GdThO2N (space group No. 164) by r²SCAN+rVV10 => formation energy -3.20 eV per atom
Ta2Fe3Co (space group No. 194) by r²SCAN with spin-orbit coupling in second variation => orbital magnetic moment of the most magnetic atom (r2SCAN) 0.046 μB